Computed values

Sc3NiAu2 in P4/mmm | LDA | average DOS within approximately ±0.2 eV of the Fermi level: 0.816 states/eV per atom
rhombohedral Cd2InN in R-3m, #166 | OFR2 | average DOS within approximately ±0.2 eV of the Fermi level: 0.419 states/eV per atom | average electron speed at the Fermi level: 5.057 10⁵ m/s
orthorhombic RhCu3 in Pmm2, #25 | AM05 | average DOS within approximately ±0.2 eV of the Fermi level: 0.736 states/eV per atom
SrCd2Ag3 in P6/mmm | r2SCAN | average DOS within approximately ±0.2 eV of the Fermi level: 0.296 states/eV per atom | direction-averaged Drude plasma frequency: 6.137 eV | unscreened plasma energy in the basal plane: 5.162 eV | intraband plasma frequency ωp (E ∥ c): 7.726 eV | orientation-averaged ρλ product: 13.58 10⁻¹⁶ Ω m² | basal-plane ρλ: 17.80 10⁻¹⁶ Ω m²